| Crystal | Case | Method | Remark | N 1s BE shift from N with 3 bonded H neighbors in NH₃ vapor [eV] | N 1s BE shift, initial-state part (reference: N bonded to 3 H in gas-phase NH₃) [eV] | Core-hole screening part of the N 1s CLS relative to N coordinated to 3 H in an isolated NH₃ molecule [eV] |
|---|---|---|---|---|---|---|
| hydroxylated α-quartz SiO₂(0001) (9.7 geminal OH/nm²) | N atom (in NH; bonded to H, and to O and Si of the surface) of reacted NH (turned into H2NO (with OH from the slab, on Si)), adsorbed at a surface density of 0.70 × 10¹⁴ per cm² | r²SCAN ΔSCF on r²SCAN+rVV10 geometries | not checked against measurements; other products may be lower | 0.22 | 2.16 | -1.94 |